First-principles data

r2SCAN+rVV10 run on Na3Mn4Te6 (No. 12) finished: resistivity × MFP, worst axis = 748 ×10⁻¹⁶ Ω m²
DFT (r2SCAN) run on LaY2Ni2 (No. 15) finished: resistivity × MFP, worst axis = 30.1 ×10⁻¹⁶ Ω m²
r2SCAN+rVV10 run on Ba4Se3Br (No. 139) finished: resistivity × MFP, worst axis = 47.8 ×10⁻¹⁶ Ω m²
DFT (r2SCAN) run on Rh3Zn5 (No. 65) finished: resistivity × MFP, worst axis = 26.1 ×10⁻¹⁶ Ω m²
r2SCAN+rVV10 run on SrCaSn2As2 (No. 99) finished: resistivity × MFP, worst axis = 70.5 ×10⁻¹⁶ Ω m²
DFT (r2SCAN) run on SmPdTl (No. 189) finished: resistivity × MFP, worst axis = 30.7 ×10⁻¹⁶ Ω m²
DFT (r2SCAN) run on Mg2Pd3Cu (No. 164) finished: resistivity × MFP, worst axis = 20.7 ×10⁻¹⁶ Ω m²
DFT (r2SCAN) run on Tb3WB7 (No. 63) finished: resistivity × MFP, worst axis = 90.5 ×10⁻¹⁶ Ω m²
DFT (r2SCAN) run on FeRh5 (Cmmm) finished: resistivity × MFP, worst axis = 11.2 ×10⁻¹⁶ Ω m²
DFT (r2SCAN) run on Hf2ZnSi2 (No. 12) finished: resistivity × MFP, worst axis = 45.1 ×10⁻¹⁶ Ω m²
DFT (r2SCAN) run on SrMg2RhZn (P4/mmm) finished: resistivity × MFP, worst axis = 18.6 ×10⁻¹⁶ Ω m²
DFT (r2SCAN) run on RaAl4 (I4/mmm) finished: resistivity × MFP, worst axis = 75.7 ×10⁻¹⁶ Ω m²
DFT (r2SCAN) run on Ho8Rh5C12 (No. 12) finished: resistivity × MFP, worst axis = 65.7 ×10⁻¹⁶ Ω m²
DFT (r2SCAN) run on BaY4Ag5 (No. 123) finished: resistivity × MFP, worst axis = 28.8 ×10⁻¹⁶ Ω m²
DFT (r2SCAN) run on In8Sn3Bi2 (No. 12) finished: resistivity × MFP, worst axis = 15.9 ×10⁻¹⁶ Ω m²
DFT (r2SCAN) run on ScAuGa2 (No. 63) finished: resistivity × MFP, worst axis = 20.5 ×10⁻¹⁶ Ω m²
DFT (r2SCAN) run on BaCa4Mg5 (P4/mmm) finished: resistivity × MFP, worst axis = 21.6 ×10⁻¹⁶ Ω m²
DFT (r2SCAN) run on In5Al (No. 140) finished: resistivity × MFP, worst axis = 12.0 ×10⁻¹⁶ Ω m²
DFT (r2SCAN) run on BaCaPt10 (Pmmm) finished: resistivity × MFP, worst axis = 16.7 ×10⁻¹⁶ Ω m²
DFT (r2SCAN) run on CaBe2Ge2-type SrPd2Sb2 finished: resistivity × MFP, worst axis = 43.8 ×10⁻¹⁶ Ω m²
DFT (r2SCAN) run on HfPdSn (P63mc) finished: resistivity × MFP, worst axis = 81.3 ×10⁻¹⁶ Ω m²
DFT (r2SCAN) run on Co3NiAs12 (No. 148) finished: resistivity × MFP, worst axis = 60.1 ×10⁻¹⁶ Ω m², spin polarization P of the electric current = 52 %
DFT (r2SCAN) run on CaSc3Pd8 (R3m) finished: resistivity × MFP, worst axis = 19.3 ×10⁻¹⁶ Ω m²
DFT (r2SCAN) run on MgTiAuIn (P4mm) finished: resistivity × MFP, worst axis = 31.9 ×10⁻¹⁶ Ω m²